DFT results

r2SCAN meta-GGA gives the (100) surface of Mo9O26 (P2/c) (ending in MoO2 over O) a work function of 5.0 eV.
r2SCAN meta-GGA predicts that a (110)-oriented surface of marcasite ruthenium diphosphide (top layer P, then P and 2 Ru) has a work function of 4.9 eV.
r2SCAN meta-GGA gives a (20-1)-oriented surface of Cu2IrO5 (C2/c, monoclinic) (top layer O, then O and Cu) a work function of 5.9 eV.
r2SCAN meta-GGA gives a (100)-oriented surface of Co7Al12 (P-1, triclinic) (top layer Co, then 2 Al) a work function of 4.3 eV.